First-principles data

transition-state theory on rev-vdW-DF2//r2SCAN+rVV10 gives the reaction O-H* + Ru(EtCp)2 → O-Ru(EtCp)* + EtCpH (Ru(EtCp)2 = bis(ethylcyclopentadienyl)ruthenium) at a full inhibitor layer of benzotriazole (bound by benzotriazole + OH* → C6H4N3* + H2O; 2.1 per nm²) on a-SiO2 (4.1 OH/nm²) (1.45 nm² supercell, gas pressure 10 Pa) (remark: not checked against measurements; one patch of a glass that a learned potential made; the separated products may be too high; the slab has a lower form; with estimated vibrations) an Arrhenius desorption energy E_des of the gaseous product, T = 250 °C of 0.98 eV and a log10(k_des/s⁻¹) of the gaseous product at 250 °C of 8.3.